Computed values

* Rh interstitial in a-ZnSnO3, charge -1, Fermi level at the gap centre, ⟨lowest-energy site⟩ averaged over the simulation cells: r2SCAN+rVV10 on r2SCAN geometries (remark: not checked against measurements; a learned potential made the glass; charge or spin leaves the guest in some cells) insertion energy relative to bulk Rh 2.44 eV, solution energy relative to an isolated Rh atom -3.35 eV
* added Ag atom in a-SiCN:H (H content 39 at.%), charge +1, Fermi level at the gap centre, ⟨lowest-energy site⟩ averaged over the simulation cells: r2SCAN+rVV10 on r2SCAN geometries (remark: not checked against measurements; the glass is a bond-switching model; the glass settled further in some cells) insertion energy relative to bulk Ag 2.12 eV, solution energy relative to an isolated Ag atom -1.05 eV
* trigonal Al3Ni2 in P-3m1, trigonal, bismuth substitutional on aluminum, most favorable crystallographically distinct site, rich conditions limited only by the pure elements or spontaneous vacancies, no other intermetallics or compounds included: PBEsol on r2SCAN geometries (remark: not checked against measurements) solution energy of Bi under Ni-rich conditions, relative to bulk Bi 0.76 eV, solution energy of Bi under Al-rich conditions, relative to bulk Bi 1.80 eV
* excess Au atom dissolved in fluorosilicate glass (SiOF) at 7% F, charge +1, Fermi level at the gap centre, ⟨lowest-energy site⟩ averaged over the simulation cells: r2SCAN meta-GGA (remark: not checked against measurements; the glass is a bond-switching model) insertion energy relative to bulk Au 3.11 eV, solution energy relative to an isolated Au atom -0.32 eV
* added Ir atom in a-SiCN:H (H content 21 at.%), charge +2, Fermi level at the gap centre, ⟨lowest-energy site⟩ averaged over the simulation cells: DD-PBE0 on r2SCAN geometries (remark: not checked against measurements; the glass is a bond-switching model; the guest binds to a flaw of the glass in some cells; the glass settled further in some cells; an electronic state is unsure) solution energy relative to an isolated Ir atom -5.13 eV
* PtAl2 in Fm-3m, Ag on Al's site: optB86b-vdW on r2SCAN geometries (remark: not checked against measurements) dissolution energy of Ag with elemental bulk Ag and Al as reference states 1.58 eV
* cubic trinickel silicide in Pm-3m, cubic, lithium substitutional on nickel, rich limits from the elemental reference phases or the onset of spontaneous vacancy formation, neglecting secondary compound phases: RPBE on r2SCAN geometries (remark: not checked against measurements) solution energy of Li under Ni-rich conditions, relative to bulk Li 0.27 eV, solution energy of Li under Si-rich conditions, relative to bulk Li -0.29 eV
* hexagonal AlTa2C in P63/mmc, hexagonal, niobium interstitial: PBEsol on r2SCAN geometries (remark: not checked against measurements; it pushes an atom of Al off its site) heat of solution of Nb from bulk niobium 2.85 eV